Calculated properties

compound & system & theory & remark & result \\
\hline
clean Pt(111) surface versus an a-SiO2 surface with 4.1 OH groups per nm² & initial uptake of MoCl5 after the inhibitor (dimethylamino)trimethylsilane (100 Pa; a full layer wherever it stays), p_precursor = 10 Pa & transition-state theory on optB88-vdW//r2SCAN+rVV10 (no better than guessing on published processes) & r2SCAN+rVV10 missed its lab check on sticking probabilities; first steps on ideal surfaces, not a film's selectivity; one patch of a glass that a learned potential made; the limits are for a further step that takes 1 s or no time; the slab has a lower form; this approach missed its lab check on selectivity; uptake on Pt(111) is rough & lower limit of log10 of the uptake rate on Pt(111) over that on SiO2 (250 °C) 11.2; upper limit of log10 of the uptake rate on Pt(111) over that on SiO2 (250 °C) 13.7 \\
cyclo-CH2CH2CH2CH2CH2CH2 adsorbed on Mo(110) & - & rev-vdW-DF2 & - & zero-point energy change on adsorption -0.07 eV; net Bader charge on the adsorbate -0.05 e; work function change on adsorption (one adsorbate per 1.12 nm²) -0.74 eV; highest harmonic wavenumber of the adsorbate 2975 cm-1 \\
regular Si-Si bond near the interface of SiO2 on Si(001) under 1.5% biaxial tension & 1.6 Å into Si from interface 1, site bonded to 1 O and 3 Si & HSE06 hybrid DFT & one site in one model & net spin moment (charge state 0) 0.00 μB; shortest distance across the vacancy, Si-Si (charge state 0) 2.35 Å \\
(31-41) twin in hcp Re & - & r2SCAN meta-GGA & - & radius of the largest interstitial hole, to the nearest nucleus 2.06 Å \\